TaC in Fm-3m, free-standing 0.63 nm thick (110) film, 4 atomic layers
functional: PBEsol on rescaled r2SCAN geometries
remark: not checked against measurements
excess energy with respect to bulk at 0 K: 0.788 eV per atom
excess energy per unit nominal surface area at 0 K: 3.62 J m⁻²